Simulation summary

According to r2SCAN, Cl substituting for Co at the coincidence interface of B20 CoSi(001) with bcc Ta(110) (areal solute density 1/1.15 nm⁻², commensurate 6:15 surface cells, θ = 1°, ε(Ta) = 2.7%, -3.2%) (remark: not checked against measurements; an idealized interface, with no sites tried inside the Ta; r2SCAN probably overstates its magnetism; the host has moments that may be an artifact; the interface was relaxed in a higher electronic state; the conductor would break within itself first) has a free-surface segregation energy from a substitutional site in bulk CoSi, solute on the Ta fracture surface (negative if bound) of -9.04 eV.